[PBEsol on r2SCAN geometries] H/Si(100)-(2×1) (two H per dimer, one on each atom), one impact of a neutral 50 eV Ar atom, incident at 75° from the normal, on a line that passes 1.98 Å from H 1.4 Å above the top and 1.01 Å from H 1.4 Å above the top, slab at 0 K (remark: not checked against measurements; a longer run might end differently; one trajectory, not a mean): lasting energy change (of the relaxed slab and whatever left it, at rest, over the untouched slab and the free projectile) = 2.50 eV